{"compound": "BaLuP2O8", "space_group": "P-3m1", "system": "+2% biaxial strain in the (0001) plane", "method": "r2SCAN", "V/N [Å^3/atom]": 16}
{"compound": "ordered TaPdAl₀.₅In₀.₅", "space_group": "P-4m2", "method": "PBEsol", "E_f [eV atom⁻¹]": -0.2}
{"compound": "CaInBr₃", "space_group": "R3m", "system": "fixed CaInCl₃ cell", "method": "PBEsol", "elastic stiffness coefficient c33 [GPa]": 37.64, "elastic stiffness coefficient c44 [GPa]": 18.59, "polycrystalline Poisson's ratio ν (Hill average)": 0.406, "polycrystalline P-wave velocity [km s⁻¹]": 3.276, "speed of sound (shear waves, polycrystal) [km s⁻¹]": 1.305, "ΘD (elastic) [K]": 140.5}
{"compound": "MgAl₂Se₄", "space_group": "Ima2", "system": "C2-ordered", "method": "SCAN", "remark": "doubtful: it includes the strain energy of another functional's geometry", "E_f [eV atom⁻¹]": -1.1}
{"compound": "SnPtO₄", "space_group": "P2/m", "method": "PBEsol", "computed direct band gap [eV]": 0.858}
{"compound": "CBrAs", "space_group": "R3m", "system": "under biaxial strain of -1.5% in the (0001) plane", "method": "rVV10", "hole conductivity effective mass (directional harmonic mean) [mₑ]": 0.863, "E(ε) − E(0) [meV/atom]": 0.935, "average in-plane normal stress (+ tensile, − compressive) [GPa]": -0.368}
{"compound": "tetragonal MnRh₂Sb", "method": "LDA", "density of states within about 0.2 eV of the Fermi energy [states/eV per atom]": 0.406, "average Fermi velocity [10⁵ m/s]": 4.462, "spin polarization P close to the Fermi level [%]": 5.78, "maximum local spin moment [μ_B]": 3.351, "magnetocrystalline anisotropy energy (positive for an easy axis) [meV/atom]": -0.239, "magnetocrystalline anisotropy constant K (K > 0 for an easy axis) [MJ/m³]": -2.639}
{"compound": "Ta₃NiO₈", "space_group": "Cm", "method": "r2SCAN", "density of states within about 0.4 eV of the Fermi energy [states/eV per atom]": 0.191, "spin polarization P close to the Fermi level [%]": -32.07, "maximum local spin moment [μ_B]": 1.668}